Within PBE0-D3(BJ), gaseous Cr(CO)3 (remark: a ground state's spin is unsure) is found to have an energy of the singlet relative to the quintet of 16.7 kJ/mol and an energy of the triplet relative to the quintet of 34.9 kJ/mol.